Yb(H2PO2)3 (space group C2/m)
functional: hybrid DFT (HSE06)
calculated smallest direct band-gap energy Eg,dir: 4.82 eV